DFT results

In experiments on unstrained Ga2Se3 (α, zincblende type, F-43m), the band gap is 1.9 eV (approximate).
Task: estimate the HSE06@PBE result for Ga2Se3 (space group Cc) (on the lattice of Ga2S3).
Answer: calculated bandgap 1.91 eV

Q: What does DFT-r2SCAN give for full-Heusler TiNi2In (biaxially strained by +1.5% in the (001) plane)?
A: The calculated bandgap is 0.00 eV.

Q: What does DFT-PBEsol give for GaAsS2Se2 (space group Pm)?
A: The calculated bandgap is 0.00 eV.

Task: estimate the HSE06@PBE result for Zr2Rh2BiSb (space group R3m) (+1.5% uniaxial strain along [0001]).
Answer: calculated bandgap 1.14 eV